DFT results

1. monoclinic SrIn2I4 (strontium indium iodide) in C2/m: DFT-LDA calculated direct band gap 2.343 eV
2. cubic BaTiF6 (barium titanium fluoride) in Fm-3m: HSEsol lowest optical phonon frequency at Γ (imaginary shown as negative) 15.43 cm^-1
3. rhombohedral B4P2AsSb in R3m, 3 GPa: r2SCAN meta-GGA V/N 13 Å³/atom
4. trigonal MgAs2O6 in P-31m: GGA-PBEsol V/N 10 Å³/atom
5. rhombohedral Mg3Pb4S7 (magnesium lead sulfide) in R-3m, +0.75% axial strain in the [0001] direction: GGA-PBEsol (remark: without LO-TO splitting) highest-frequency Γ mode without LO–TO splitting 324 cm^-1
6. hexagonal ZnTe (zinc telluride) in P6422, -1.6% axial strain in the [1-100] direction: GW (G0W0@r²SCAN) calculated direct band gap 1.543 eV [lab value: unstrained ZnTe (F-43m): band gap = 2.3 eV (300 K)]
7. Mg2CdZnS4 in Amm2: r2SCAN meta-GGA ρ 3.267 g/cm³, average nearest-neighbor distance 2.404 Å, lattice parameter a 3.992 Å, lattice constant b 8.023 Å, unit cell dimension c 11.26 Å, average nearest-neighbor distance at the 4-coordinate S site 2.447 Å
8. monoclinic ZnCd3Se3Te in Cm: HSE06 hybrid DFT lattice parameter a 16.07 Å, lattice constant b 4.328 Å, unit cell dimension c 7.532 Å, ρ 5.498 g/cm³, average nearest-neighbor distance 2.597 Å, conventional-cell β 117.8 degrees